Crystal; Symmetry; expt.; Method; E_form [eV/atom]
ZnCaF4; #88; -; r2SCAN; -3.41
Nb3Hf2C4; #12; -; r2SCAN; -0.83
TlSrLuO4; Pnma; -; r2SCAN+rVV10; -2.62
InOI; #59; -; r2SCAN+rVV10; -1.30
corundum-type In2O3; R-3c; formation enthalpy -925.92 kJ/mol (α, 298 K); r2SCAN; -1.83
PbRhY; #189; -; PBE; -0.65
Ba4KB3N6; #229; -; r2SCAN; -1.15
GdK3O3; #12; -; r2SCAN; -2.06
2H-CdI2; -; formation enthalpy -203 kJ/mol (CdI2 type); rev-vdW-DF2; -0.57
SmLiS2; #166; -; r2SCAN; -2.08
CaY3H11; R3m; -; r2SCAN; -0.70
Mo2CCl2; #166; -; optB86b-vdW; -0.57
LaSrGe; #62; -; r2SCAN; -0.62
MoPoO6; R-3; -; r2SCAN+U; -1.16
NaCoS2; P-3m1; -; PBE; -0.69
Rh2LaGe2; #139; -; r2SCAN; -0.97
Tl2AlTeI3; P21; -; r2SCAN; -0.69
ZrAg2Cl6; #148; -; r2SCAN+rVV10; -1.50
CsAcTe2; Fm-3m; -; r2SCAN+rVV10; -1.52
GaZrSe; P4/nmm; -; r2SCAN+rVV10; -1.11
CsPt5; P6/mmm; -; PBE; 0.08
La2NaH2S2; #166; -; r2SCAN; -1.51
Tl2Pd3Cs; #164; -; r2SCAN+rVV10; -0.17
IrLaSi2; #63; -; r2SCAN; -1.01
Au3Pd2Sm; #44; -; r2SCAN; -0.66
Pt3Zr3Sc2; #193; -; r2SCAN; -0.97
Sn2Hf2MgLi; #115; -; PBE; -0.26
CeRh3; Pm-3m; -; PBE; -0.61
NiTbSb2; #129; -; r2SCAN; -0.77
GaZn4; #164; -; r2SCAN; 0.05
Pa2NiIn4Te2; I4/mmm; -; r2SCAN; -0.51
Pt7AgO16; #2; -; r2SCAN; -0.53